First-principles data

Crystal & Method & Remark & Thermal conductivity (Allen-Feldman, 300 K) [W/m-K] & Thermal diffusivity α at 300 K [mm²/s] \\
\hline
(SiO$_{2}$)$_{0.883}$(P$_{2}$O$_{5}$)$_{0.117}$ glass & r2SCAN+rVV10 & a learned potential made the glass; this method failed its lab check; its conductivities tend to be low & 0.919 & 0.531 \\
Ge$_{30}$As$_{7}$Te$_{28}$S$_{35}$ glass (at.%) & r2SCAN+rVV10 & a learned potential made the glass; this method failed its lab check; its conductivities tend to be low & 0.150 & 0.117 \\